crystal & space group & system & functional & remark & result \\
\hline
AlAsP$_2$Sb$_2$ & P-3m1, no. 164 & - & SG4 & - & volume 20.1 Å³ per atom \\
HfSe$_{10}$W$_4$ & P-3m1, no. 164 & - & r2SCAN+rVV10 & - & energy of formation -0.52 eV per atom \\
ZrNbV4 & F-43m & +1% uniaxial strain along [111] & PBEsol & - & calculated band gap 0.00 eV \\
Al$_2$B$_3$P$_4$Sb & R3m, no. 160 & constrained to the Al$_2$B$_3$P$_4$As lattice & HSE06 & - & calculated smallest direct gap 2.002 eV \\
AgAuCu$_2$ & Pmmm, no. 47 & - & r2SCAN+rVV10 & doubtful: the average over energy may be far from the value at the Fermi level itself, and can even change the other way & density of states within about 0.2 eV of the Fermi level 0.269 states/eV per atom \\
InGaPSb & P21/m & - & r2SCAN & - & energy of formation -0.02 eV per atom \\
TaWMoC3 & R3 & - & r2SCAN & - & density of states within about 0.2 eV of the Fermi level 0.450 states/eV per atom; Drude plasma energy (mean over directions) 4.551 eV; Drude plasma energy (in the basal plane) 4.749 eV; Drude plasma energy (along c) 4.127 eV; resistivity times mean free path, ρλ (mean over directions) 10.96 10⁻¹⁶ Ω m²; resistivity times mean free path, ρλ (in the basal plane) 10.34 10⁻¹⁶ Ω m² \\
MgBeGe2P4 & I-4 & - & PBEsol & - & bulk modulus 78 GPa \\